DFT results

When neutral V(Se) (site 2 of 2) in ZnBeSe2 (Pmc21) (32-site supercell) is calculated with DD-r2SCANH, the computed maximum gap around the Fermi energy is 3.300 eV and the computed HOMO-LUMO gap is 3.300 eV.
When a sheet of Ti2Pt3Se10 (C2/m) (2 layers) is calculated with HSE12, the computed minimum vertical band gap is 0.971 eV.
When MgZr3Pd12 (P4/mmm) is calculated with r2SCAN+SOC, the density of electronic states g(E) within roughly 0.4 eV on either side of the Fermi level is 0.347 states/eV per atom.
When the (010) surface of Nb5Cr (Cmmm) (13.4 Å film) is calculated with mBEEF, the density of electronic states g(E) within roughly 0.2 eV on either side of the Fermi level is 1.132 states/eV per atom.
When Pb substituting for Ge (next to 6 Pd and 3 Ti) in TiPdGe (P-62m) (11.1% Pb) is calculated with r2SCAN-L (remark: doubtful: the average over energy may be far from the value at the Fermi level itself, and can even change the other way), the density of electronic states g(E) within roughly 0.4 eV on either side of the Fermi level is 0.639 states/eV per atom.
When Ir3SeSTe4 (Cm) is calculated with PBEsol, the computed electronic band gap is 0.00 eV.
When Ru(W) in orthorhombic WO3 (Pbcn) (1 out of 8) is calculated with HSE06 (remark: doubtful: the cell isn't fully relaxed), the computed maximum gap around the Fermi energy is 1.528 eV, the computed HOMO-LUMO gap is 1.528 eV, the net μ_spin per cell is 2 μB and the max. atomic spin moment m_s is 0.884 μB. Experiment gives undoped WO3 (monoclinic, P21/c) a band gap of 2.8 eV.
We ran PBEsol on CsInBr2 (C2/c) and found that its effective mass of electrons is 0.58 m₀.
We ran PBEsol on Mn2Fe3VGe2N2 (Fmm2) (remark: doubtful) and found that its density of electronic states g(E) within roughly 0.4 eV on either side of the Fermi level is 0.855 states/eV per atom, its spin polarization ratio near the Fermi energy is -10.77 %, its max. atomic spin moment m_s is 1.695 μB and its mixing energy relative to Fe2MnGeN and V2MnGeN in the I4/mcm structure is -2.807 meV atom⁻¹.
When the (1 0 0) surface of Ga2Mn2Sc2C (C2/m) (13.0 Å thick layer) is calculated with PBEsol (remark: doubtful), the work function φ is 4.01 eV.
When RePt3Fe4 (Fmm2) is calculated with PBEsol (remark: not the ground state; doubtful), the ΔE_f is -0.07 eV per atom.
When Sc4AsP2Se (P4/mmm) is calculated with HSE06, the ΔE_f is -1.74 eV per atom.
When a sheet of UO2F2 is calculated with HISS, the computed maximum gap around the Fermi energy is 6.451 eV and the computed HOMO-LUMO gap is 6.451 eV.
We ran HSE06 on CoAu2Cu3Sn6 (P3m1) and found that its density of electronic states g(E) within roughly 0.4 eV on either side of the Fermi level is 0.348 states/eV per atom.
We ran LDA on the (010) surface of LiC2HO2 (P-1) (14.1 Å film) and found that its ionization potential (IP) is 6.58 eV.
When ZnCd5S4Se2 (Pmm2) is calculated with r²SCAN, the computed maximum gap around the Fermi energy is 1.367 eV and the computed HOMO-LUMO gap is 1.367 eV.